Formula; Symmetry; Case; Method; Remark; Result
SiH2I adsorbate on Mo3Si(110), Si-terminated; -; -; optB88-vdW//rev-vdW-DF2; "the same calculation in rev-vdW-DF2 missed its lab check; some starts fell apart, so it may be short-lived"; formation energy E_f with respect to gaseous SiH4, HI and H2 -2.01 eV
ditantalum nitride; P-31m, no. 162; H_i, most stable site, H next to 6 Ta and 2 N, H taken from H2 gas; r2SCAN meta-GGA; not checked against measurements; "E_sol (no ZPE) 0.29 eV; dissolution energy including zero-point vibrational energy 0.29 eV"
clean cobalt (0001) surface; -; ordered monolayer of the phosphonic acid C4H11O3P (R-PO(OH)2 → RPO3H* + ½ H2, R = butyl), 3.81 molecules per nm², 1 per cell; optB88-vdW on rev-vdW-DF2 geometries; "this kind of calculation missed its lab check; such changes were mostly too negative; noisy by about 0.05 eV"; Φ_coated − Φ_uncoated -1.45 eV
Si-Si cleavage by HF2⁻(aq) in SiGeSn modeled as the Si(SiH3)(SnH3)(OH)-SiH3 cluster; -; 3 further explicit waters, etchant at 1 mol/L, associative path; ωB97M-V/SMD//B3LYP-D4; "this method missed its lab check; B3LYP-D4 and ωB97M-V disagree, so the saddle may be misplaced"; "Gibbs free energy barrier at 25 °C (largest rise from the reactants or any preceding minimum) 84.8 kJ/mol; log10 of the Eyring rate constant per bond (s⁻¹) at 25 °C and 1 M etchant -2.1; common logarithm of the per-bond second-order rate constant k_2 in L mol⁻¹ s⁻¹ (Eyring theory, 25 °C, infinite dilution) -2.1"
underdense amorphous InGaZnO4 of density 5.53 g/cm³; -; "O atom (neighbours Ga at 1.85 Å (which has 4 O), Zn at 1.96 Å (4 O), In at 2.18 Å (5 O), Ga at 2.34 Å (4 O); 2.41 Å from the defect) at an O vacancy holding one H (charge +1; as H on metal; the missing O was bonded to 1 In, 1 Ga and 2 Zn; nearest metals Ga at 1.9 Å, Zn at 2.0 Å, In at 2.3 Å, Zn at 2.6 Å and Ga at 3.5 Å)"; r2SCAN meta-GGA; "not checked against measurements; a learned potential made the glass; without the cell's charged background, about 0.2 eV higher per unit of positive charge; with the core hole its sign may differ"; "initial-state O 1s core-level shift (CLS) from the mean O binding energy in the defect-free film 0.16 eV; initial-state chemical shift of the O 1s XPS binding energy from the same atom's defect-free value 0.53 eV"
wurtzite AlN with Zn on 16.7% of the cation sites and Hf on 16.7% of the cation sites; -; (0001) film at -2% biaxial strain, one quasi-random Al32Zn8Hf8N48 cell; DFT-LDA; not checked against measurements; stiffened longitudinal acoustic velocity along c 7.75 km s⁻¹
HI/Ir(111), clean surface; -; coverage 0.98 per nm², reacted: split into I (on Ir) and H (on Ir), 1 I-H bond opened; vdW-DF2; "the same calculation in r2SCAN+rVV10 missed its lab check; other products may be lower"; E_ads for reactive adsorption from the gas phase (negative if exothermic) -1.72 eV
the second transition state in the aqueous cleavage of the Si-H bond of Si(OSiH3)3-H (a cluster model of silicon's native oxide) by HF with H3O⁺; -; "3 further explicit waters, etchant at 1 mol/L, its parts already together, associative path; at this point: Si-H breaks and H transfer"; B3LYP-D4/C-PCM; -; "Si–H_LG distance (LG: leaving group) 1.657 Å; magnitude of the imaginary wavenumber 698 1/cm"
(0001)-oriented wurtzite Al0.67Sc0.33N between shorted (111)-oriented platinum electrodes; -; 8 cation planes thick, ordered alloy with zigzag chains of the rarer cation, fcc Pt strained to fit the film, abrupt single-domain model, with 1/3 H added for each outermost cation at its top interface; spin-polarized r2SCAN+rVV10 on geometries relaxed without spin; not checked against measurements; ΔE (P_up state minus P_down state) 0.21 J m⁻²
step in which adsorbed CH3CH2OH and adsorbed F react to give adsorbed CH3CH2O and adsorbed HF on W(110); -; -; rev-vdW-DF2; -; "TS O···H distance (bond cleavage) 2.40 Å; length of the forming H-F bond in the transition state 0.97 Å; rigid-slab imaginary frequency at the first-order saddle point, given as a positive number 187 1/cm; net QTAIM charge on the adsorbate in the transition state -0.70 e; ΔZPE‡ (forward) -0.09 eV"
reactant complex of the gas-phase abstraction Ir(EtCp)(cod) + OH → Ir(cyclo[C(CH2CH2)CHCHCHCH])(cod) + H2O; -; "doublet; cod: 1,5-cyclooctadiene"; r2SCAN-D4//ωB97X-D3(BJ); not checked against measurements; relative enthalpy ΔH at 298 K (isolated reactants taken as zero) -80.3 kJ/mol
AlCl2I on Al/Ir-terminated IrAl(110); -; -; rev-vdW-DF2; -; Al-I bond length of the adsorbed species 3.00 Å
amorphous Al2O3 with 7.2 OH per 100 Å² of surface; -; "reaction [CH3O3S]* + Mo(CO)6 → [CH3O3S]Mo(CO)5* + CO at a full inhibitor layer of methanesulfonic acid (bound by MeSO3H + OH* → CH3SO3* + H2O; 3.6 per nm²), less one molecule per cell,, 1.11 nm² cell, gas at 10 Pa"; transition-state theory on r2SCAN+rVV10; "not checked against measurements; one patch of a glass that a learned potential made; the slab has a lower form; with estimated vibrations"; "log10(r_net / s⁻¹) per site at 150 °C, competing reactions neglected -9.4; log10(r_net / s⁻¹) per site at 250 °C, competing reactions neglected -7.5; log10(r_net / s⁻¹) per site at 350 °C, competing reactions neglected -6.3"
silicon (001) (clean, 2x1 reconstruction); -; "band of the Ge-Si stretch of SiH3 bonded to Ge (mixed with the motion of the slab's own bonds; one mode per cell) at the reacting site after the step SiH4(g) → SiH3* + H* (at neighbouring atoms of two dimers in one row (bare Si and bare Ge)), 2.4 nm² cell"; r2SCAN+rVV10; the product may have lower forms; "mean internuclear distance r of the bonds taking part in the stretch 2.372 Å; bond-parallel Cartesian force constant k_∥ between the two bonded atoms 8.5 eV/Å²"
SiGe (F-43m) at 6.25% Sb occupancy of the Ge site (1.5×10²¹ Sb atoms per cm³); -; ordered alloy, periodic array of neutral dopants, at the undoped r2SCAN lattice, no spin-orbit coupling; HSE06 on r2SCAN geometries; "this method missed its lab check; the sampled k-points may miss some valleys"; "optical mass m_opt with the donors replaced by host atoms and jellium at the same free-electron count 0.374 m₀; unscreened plasma frequency of the undoped host with the same number of electrons in a jellium background 2.32 eV"
polar orthorhombic (Pca21) ZrO2 with Fe on 18.8% of the cation sites and compensating vacancies on 4.69% of the O sites; -; stress-free, one quasi-random Zr26Fe6O61 cell, single domain, axis 1 the long one and 3 along the polarization as counted from fluorite; GGA-PBEsol; "not checked against measurements; the gap is narrow, which makes responses unsure"; "stress-form piezoelectric constant (e33) -2.25 C/m²; stress-form piezoelectric constant (e31) -2.47 C/m²; stress-form piezoelectric constant (e32) -2.08 C/m²; stress-form piezoelectric constant (e15) -0.33 C/m²; stress-form piezoelectric constant (e24) 0.51 C/m²"